Q: What does VASP (PBEsol with hybrid band edges) give for CuI, doped with 10^19.25 cm⁻³ Se, grown at 250 °C with anion share 1?
A: The log₁₀ of the valence-band hole concentration in cm⁻³ is 19.10, the log10 of the compensating charge concentration in cm⁻³ is 18.95 and the μ − μ_sat is 0.173 eV.

Task: estimate the DFT code (r²SCAN) result for WS₂ (dopant: Nb, doping density: 10^20.65/cm³, growth: 1100 °C at anion share 0.92).
Answer: log₁₀ of the valence-band hole concentration in cm⁻³ 20.65, thermal ionisation energy of the acceptor 0.110 eV, solid solubility as log10(atoms/cm³) 20.83 and μ − μ_sat -0.142 eV

Q: What does our DFT code (r²SCAN) give for 4H-SiC, doped with 10^20.28 cm⁻³ Al, grown at 1900 °C with anion share 1?
A: The log₁₀ of the valence-band hole concentration in cm⁻³ is 20.01, the thermal ionisation energy of the acceptor is 0.160 eV, the solid solubility as log10(atoms/cm³) is 20.37 and the μ − μ_sat is -0.0937 eV.

Task: estimate the DFT code (r²SCAN) result for GaAs (dopant: Zn, doping density: 10^19.3/cm³, growth: 875 °C at anion share 0.5).
Answer: log₁₀ of the valence-band hole concentration in cm⁻³ 19.30, thermal ionisation energy of the acceptor 0.0222 eV, log10 of the compensating charge concentration in cm⁻³ 13.22 and μ − μ_sat -0.718 eV

Task: estimate the HSE (25% exact exchange in Si, 33% in Ge) defect energies in mass action result for Si grown at 850 °C and doped with Ga to 10^18.4 cm⁻³.
Answer: log₁₀ of the valence-band hole concentration in cm⁻³ 18.20 and μ − μ_sat -0.379 eV

Q: What does our DFT code (r²SCAN) give for Cd/O co-doped GaSe (Cd: 10^18.3 cm⁻³, O: 10^20.7 cm⁻³, growth temperature: 900 °C, anion share: 1)?
A: The log₁₀ of the valence-band hole concentration in cm⁻³ is 17.71, the thermal ionisation energy of the acceptor is 0.124 eV, the solid solubility as log10(atoms/cm³) is 18.04 and the μ − μ_sat is 0.350 eV.

Task: estimate the VASP (PBEsol with hybrid band edges) result for SnS (dopant: Tl, doping density: 10^18.8/cm³, growth: 350 °C at anion share 1).
Answer: log₁₀ of the valence-band hole concentration in cm⁻³ 18.87, thermal ionisation energy of the acceptor 0.00175 eV, solid solubility as log10(atoms/cm³) 20.09 and μ − μ_sat -0.357 eV

Task: estimate the VASP (PBEsol with hybrid band edges) result for SnSe, doped with 10^18.35 cm⁻³ Na, grown at 300 °C with anion share 0.9.
Answer: log₁₀ of the valence-band hole concentration in cm⁻³ 18.36, thermal ionisation energy of the acceptor 0.00163 eV and μ − μ_sat -0.234 eV

Q: What does our DFT code (r²SCAN) give for Ge, doped with 10^20.4 cm⁻³ Ga, grown at 900 °C?
A: The log₁₀ of the valence-band hole concentration in cm⁻³ is 20.40, the thermal ionisation energy of the acceptor is 0.00847 eV and the solid solubility as log10(atoms/cm³) is 20.94.

Q: What does HSE (33% exact exchange) defect energies in mass action give for ZnSe (dopant: Li, doping density: 10^17.7/cm³, growth: 1000 °C at anion share 0.95)?
A: The log₁₀ of the valence-band hole concentration in cm⁻³ is 17.49 and the log10 of the compensating charge concentration in cm⁻³ is 16.24.

Task: estimate the VASP (PBEsol) result for a 4H-SiC crystal grown in hydrogen (10^−4 bar, 1400 °C, anion share 0.9) with In incorporated at 10^16.2 cm⁻³ and then heat-treated at 1250 °C (remark: hydrogen from H2 or its compound with the anion, whichever gives it the lower chemical potential).
Answer: log₁₀ of the valence-band hole concentration in cm⁻³ 15.45, log10 of the compensating charge concentration in cm⁻³ 12.46, solid solubility as log10(atoms/cm³) 12.29 and μ − μ_sat 1.30 eV

Task: estimate the HSE (25% exact exchange, 33% in cubic BN) defect energies in mass action result for diamond (C), doped with 10^19.7 cm⁻³ B, grown at 1700 °C.
Answer: log₁₀ of the valence-band hole concentration in cm⁻³ 18.20, solid solubility as log10(atoms/cm³) 19.82 and μ − μ_sat -0.0899 eV

Task: estimate the HSE (33% exact exchange) defect energies in mass action result for GaAs grown in a hydrogen ambient (10^−1 bar, 500 °C, anion share 0.5) with Be at a doping level of 10^16.4 cm⁻³ and given a post-growth anneal at 400 °C.
Answer: log₁₀ of the valence-band hole concentration in cm⁻³ 16.39 and μ − μ_sat -0.880 eV

Task: estimate the VASP (PBEsol) result for ZnTe, doped with 10^20.7 cm⁻³ Li and 10^19.5 cm⁻³ S, grown at 1000 °C with anion share 1.
Answer: log₁₀ of the valence-band hole concentration in cm⁻³ 20.37, log10 of the compensating charge concentration in cm⁻³ 19.47 and μ − μ_sat -0.0783 eV

Q: What does VASP (PBEsol) give for GaP, doped with 10^17 cm⁻³ C, grown at 900 °C with anion share 0?
A: The log₁₀ of the valence-band hole concentration in cm⁻³ is 16.98, the thermal ionisation energy of the acceptor is 0.0392 eV and the μ − μ_sat is 0.203 eV.

Q: What does VASP (PBEsol) give for a solid solution of 32 mol% MgTe in ZnTe, Ag-doped at a level of 10^17.3 cm⁻³, after growth at 600 °C with anion share 1?
A: The log₁₀ of the valence-band hole concentration in cm⁻³ is 17.44 and the μ − μ_sat is -0.748 eV.

Q: What does our DFT code (r²SCAN) give for a solid solution of 20 mol% MoS₂ in WS₂, Nb-doped at a level of 10^20.6 cm⁻³, after growth at 700 °C with anion share 1?
A: The log₁₀ of the valence-band hole concentration in cm⁻³ is 20.60 and the μ − μ_sat is 0.137 eV.

Task: estimate the DFT code (r²SCAN) result for WSe₂ (dopant: Ta, doping density: 10^20.7/cm³, growth: 1100 °C at anion share 0.45).
Answer: log₁₀ of the valence-band hole concentration in cm⁻³ 20.70, thermal ionisation energy of the acceptor 0.0911 eV, solid solubility as log10(atoms/cm³) 21.02 and μ − μ_sat -0.223 eV

Task: estimate the VASP (PBEsol with hybrid band edges) result for cubic BN, doped with 10^16.8 cm⁻³ Be, grown at 1700 °C with anion share 1 and 10^−0.5 bar of hydrogen, annealed at 700 °C (remark: hydrogen from H2 or its compound with the anion, whichever gives it the lower chemical potential).
Answer: log₁₀ of the valence-band hole concentration in cm⁻³ 14.92, thermal ionisation energy of the acceptor 0.378 eV and μ − μ_sat -1.33 eV

Task: estimate the VASP (PBEsol with hybrid band edges) result for BP (dopant: Be, doping density: 10^18.45/cm³, growth: 1100 °C at anion share 1).
Answer: log₁₀ of the valence-band hole concentration in cm⁻³ 18.18, log10 of the compensating charge concentration in cm⁻³ 16.12 and μ − μ_sat 0.0836 eV

Task: estimate the VASP (PBEsol with hybrid band edges) result for CuBr, doped with 10^15.1 cm⁻³ Li and 10^15 cm⁻³ Cd, grown at 350 °C with anion share 0.75.
Answer: log₁₀ of the valence-band hole concentration in cm⁻³ 16.10, thermal ionisation energy of the acceptor 0.238 eV and μ − μ_sat -0.556 eV

Q: What does VASP (PBEsol) give for GaSb grown in a hydrogen ambient (10^−2 bar, 625 °C, anion share 0.72) with Zn at a doping level of 10^19.35 cm⁻³ and given a post-growth anneal at 450 °C?
A: The log₁₀ of the valence-band hole concentration in cm⁻³ is 19.47, the thermal ionisation energy of the acceptor is 0.0105 eV, the log10 of the compensating charge concentration in cm⁻³ is 14.12 and the μ − μ_sat is -0.706 eV.

Task: estimate the HSE (33% exact exchange) defect energies in mass action result for a solid solution of 50 mol% SnSe in SnS, Tl-doped at a level of 10^19.04 cm⁻³, after growth at 300 °C with anion share 1.
Answer: log₁₀ of the valence-band hole concentration in cm⁻³ 19.04

Q: What does VASP (PBEsol with hybrid band edges) give for a solid solution of 25 mol% MoS₂ in WS₂, Nb-doped at a level of 10^20.6 cm⁻³, after growth at 1025 °C with anion share 1?
A: The log₁₀ of the valence-band hole concentration in cm⁻³ is 20.60, the solid solubility as log10(atoms/cm³) is 20.42 and the μ − μ_sat is 0.166 eV.